Calculated properties

r²SCAN+U run on MoBaO3 (No. 11) finished: maximum atomic magnetic moment μ_max = 1.04 μ_B, saturation magnetisation μ_0M_s = 0.00 T, energy gain of the FM state over the most stable alternative spin configuration = -93 meV per magnetic atom
r2SCAN meta-GGA run on K4CaMo2S6 (C2) finished: E_form = -1.32 eV/atom
r²SCAN+rVV10 run on AuAgKP3 (No. 9) finished: mean atomic volume = 21.1 A^3/atom
r²SCAN+U run on strontium iron niobate (Sr2FeNbO6) (No. 65) finished: D_calc = 5.51 g/cc, decomposition energy ΔEd (compound minus competing phases) = 20 meV atom⁻¹
r2SCAN meta-GGA run on Ni3Mg2O5 (No. 12) finished: E_form = -1.89 eV/atom
r²SCAN+rVV10 run on CdAgTlTe2 (No. 62), spin-unpolarized finished: D_calc = 7.18 g/cc, cohesive energy (E_coh) = 2.66 eV/atom
HSE06 hybrid DFT run on Lu2PbF8 (No. 2) finished: mean atomic volume = 13.3 A^3/atom
r²SCAN+rVV10 run on ZnPtO3 (R-3) finished: mean atomic volume = 10.7 A^3/atom
r²SCAN+rVV10 run on manganese(I) chloride (MnCl) (No. 164) finished: D_calc = 3.65 g/cc, cohesive energy (E_coh) = 3.38 eV/atom
r²SCAN+rVV10 run on MoTaLiO6 (No. 102) finished: E_form = -2.54 eV/atom
r2SCAN meta-GGA run on VCr2CuO6 (No. 146) finished: E_form = -2.13 eV/atom
r2SCAN meta-GGA run on LiBiSCl2 (Cmcm) finished: E_form = -1.25 eV/atom
r2SCAN meta-GGA run on Ga5Fe11Mn4 (No. 87) finished: mean atomic volume = 12.9 A^3/atom
r²SCAN+rVV10 run on ordered RbLuTe0.5S1.5 (No. 160) finished: E_form = -1.96 eV/atom
r2SCAN meta-GGA run on Ga2RuLi (No. 225) finished: D_calc = 7.61 g/cc, cohesive energy (E_coh) = 3.74 eV/atom, electronic density of states at the Fermi level N(EF) = 0.39 per eV per atom
r2SCAN meta-GGA run on Na2PtH4 (I4/mmm) finished: Bader charge on H = -0.35 e